Calculated properties

compound; space group; system; method; result
AuNi₃La₂As₄; P4̄m2, no. 115; -; rSCAN; DOS near E_F (about ±0.4 eV) 0.438 states/eV per atom
ScRh3Si7; R-3c; Zn substituting for Si (9-fold site), 1 in 28; r²SCAN; DOS near E_F (about ±0.4 eV) 0.136 states/eV per atom
ZnRhIrTa; I4̄m2, no. 119; neutral antisite Ta on the Zn sublattice (Ta_Zn), 32-atom cell; GGA-PBEsol; DOS near E_F (about ±0.4 eV) 0.386 states/eV per atom
IrRb₂O₂F₄; C2/m, no. 12; -; GGA-PBEsol; "DOS near E_F (about ±0.4 eV) 0.371 states/eV per atom; degree of spin polarisation around E_F 62.24 %; largest local magnetic moment (spin contribution) 0.335 μB"